Simulation summary

| crystal | case | method | remark | ¹⁷O NMR quadrupolar coupling parameter C_Q [MHz] |
|---|---|---|---|---|
| amorphous InGaZnO4 generated with a cooling rate of 3 K/ps | O atom (bonded to 1 In, 1 Ga and 1 Zn; to 2 In and 1 Ga without the defect; 2.09 Å from the defect) at an O vacancy holding two H (charge +2; as one H on metal and a hydroxyl; the missing O was bonded to 2 In and 1 Zn; nearest metals In at 2.1 Å, Zn at 2.1 Å, In at 2.2 Å, Ga at 2.9 Å and Zn at 3.4 Å) | HSE06 on r2SCAN geometries | such values missed their lab check; a learned potential made the glass | 3.49 |